Within r2SCAN meta-GGA, Sc₃Nb₂Sn₃B (P6₃/mcm, no. 193) is found to have a net magnetization of 0.0 Bohr magnetons per atom.

BaAuSi (Immm, no. 71) was studied in r2SCAN meta-GGA, where its net magnetization equals 0.0 Bohr magnetons per atom.